Task: estimate the r2SCAN result for a Te$_{\mathrm{S}}$ center (site 2 of 3) in monoclinic Ga$_{2}$S$_{3}$ (substitution level 1/18).
Answer: lattice constant a 11.35 Å, lattice constant b 6.536 Å, lattice constant c 7.064 Å, mean distance from the doped site to its 2 nearest neighbours 2.502 Å and change in volume per atom 2.619 %